Computed values

Q: What does GGA-PBE give for monoclinic PdNi₃Si₄ (#6) (+1% uniaxial strain along [100])?
A: The calculated band gap is 0.00 eV.

Q: What does rev-vdW-DF2 give for 1T-HfSe₂ (#164)?
A: The electron effective mass is 0.44 electron masses.

Q: What does LDA give for monoclinic Ge₅Sn (#10)?
A: The density of states within about 0.4 eV of the Fermi level is 0.067 states/eV per atom.

Task: estimate the GGA-PBEsol result for Sr2HfTiO6 (P4/mmm) (-0.5% biaxial strain in the (100) plane).
Answer: volume 12.7 Å³ per atom

Task: estimate the MS2 result for HgZnSiTe4 (I-4).
Answer: calculated band gap 1.30 eV

Task: estimate the r2SCAN+rVV10 result for rhombohedral Nb₃N₂ (#166) (+3% biaxial strain in the (0001) plane).
Answer: density of states within about 0.2 eV of the Fermi level 0.502 states/eV per atom

Task: estimate the SevenNet-l3i5 (machine-learned potential) result for orthorhombic SnCd₃S₄ (#65).
Answer: volume 21.8 Å³ per atom

Task: estimate the r²SCAN result for Hf2Zr2SnSe10 (R-3m) (remark: doubtful: it includes the strain energy of another functional's geometry).
Answer: formation energy -0.98 eV per atom